First-principles data

Ru (21$\bar{3}$0) GB (configuration 2) with a vacancy at its compressed site by r2SCAN -> average segregation energy per defect -0.933 eV, grain boundary energy 2.91 J/m², excess volume 0.587 Å, specific GB resistivity γ 1.360 fΩ m²